DFT results

Calculations on the Hf-Zr-Co-Sn compound Hf₂Zr₄CoSn₂ [#38] with PBEsol yield a ΔH_f of -0.45 eV atom⁻¹.
Calculations on the Pd-Cu compound PdCu [#59] with HSE06 yield a bulk modulus B of 149 GPa.
With optB88-vdW, we obtain for the La-Fe-Ga compound LaFeGa₅ [#123] (remark: not the ground state; doubtful) an electronic DOS in a window of about ±0.2 eV centered on the Fermi energy of 0.470 states/eV per atom.
With LDA, we obtain for CSe₂ [#62] a computed E_g of 2.32 eV.
With SevenNet-0 (machine-learned potential), we obtain for the Y-Hf-Co compound Y₂Hf₂Co₃ [#166] (remark: doubtful: it relaxed to a cell whose proportions differ from the given one's by over 8%) a ΔH_f of -0.25 eV atom⁻¹.
With LDA, we obtain for NaAgC2 [P42/mmc] a volume per atom of 20.2 Å3/atom.
With PET-OMAD-S (machine-learned potential), we obtain for the tantalum tungsten molybdenum nitride Ta₂WMoN₄ [#156] (remark: without LO-TO splitting) a top zone-centre optical mode of 646 cm^-1.
Calculations on the copper cadmium tin telluride Cu₂CdSnTe₄ [#121] (uniaxially strained by -1.5% along [100]) with MACE-MPA-0 (machine-learned potential) yield a total energy per atom referenced to zero strain of 0.564 meV per atom and a σ (uniaxial, tension positive) of -0.375 GPa.
Calculations on CoNiCu3 [Cm] (+5.4% shear strain between [001] and [010]) with LDA yield a magnetization M of 0.39 μB/atom.
With HSE06, we obtain for Mg₂O₆SbY [#146] a computed E_g of 5.36 eV.
With PET-OMAD-S (machine-learned potential), we obtain for AsC₂MgNb₄ [#187] a lowest zone-center optical phonon frequency (negative if imaginary) of 82.37 cm^-1.
With WC, we obtain for the Ti-W-Mn compound TiW₂Mn [#129] an electronic DOS in a window of about ±0.2 eV centered on the Fermi energy of 0.575 states/eV per atom.
Calculations on B₃InN₃Sb [#8] with r2SCAN yield a volume per atom of 16.5 Å3/atom.
With PET-MAD-S 1.6 (machine-learned potential), we obtain for HfPo [Fm-3m] a total energy with respect to the NiAs structure type of 414.9 meV per atom.
Calculations on anti-K2NiF4-type Bi₂Ca₄O ((100) in-plane biaxial strain of +3%) with GLLB-SC yield a computed E_g of 1.77 eV.
Calculations on the indium vanadium oxide In₃VO₇ [#160] (+2% biaxial strain in (0001), no Poisson relaxation) with PBEsol yield a total energy per atom referenced to zero strain of 6.381 meV per atom and a mean in-plane normal stress in the tension-positive convention of 3.640 GPa.
Calculations on Ge₇S₂SeTe₄ [#160] ((0001) in-plane biaxial strain of +1.6%) with r2SCAN yield a lattice parameter a of 4.102 Å, a c of 73.55 Å, a mass density of 5.402 g/cm³, an average nearest-neighbor distance ⟨d_NN⟩ of 2.728 Å, a shortest center-to-vertex distance in the Ge coordination polyhedron of 2.603 Å and a d_max from Ge to its first coordination shell of 3.258 Å.
Calculations on AsBa₂BiZn [#36] with PET-OMat-S (machine-learned potential) yield a volume per atom of 35.7 Å3/atom.
With PBEsol, we obtain for the magnesium cadmium mercury selenide Mg₃Cd₂HgSe₆ [#156] (under 4 GPa) a volume per atom of 25.4 Å3/atom.
Calculations on the calcium magnesium oxide Ca₃MgO [#221] with r2SCAN+rVV10 yield a computed E_g of 0.00 eV.
Calculations on B2ClBr5 [Pm] with rev-vdW-DF2 yield a computed direct gap E_g,dir of 3.895 eV.
With PBEsol, we obtain for the lithium thallium oxide LiTlO [#59] (remark: without LO-TO splitting) a top zone-centre optical mode of 604 cm^-1.
Calculations on Mg3Cd2Zn3S8 [Cm] (at 12 GPa) with LDA yield a m_h* (harmonic average over directions) of 0.533 mₑ.
With MACE-MPA-0 (machine-learned potential), we obtain for CoCu₄S₇Si₂ [#5] (remark: not the ground state) a lowest zone-center optical phonon frequency (negative if imaginary) of 73.85 cm^-1.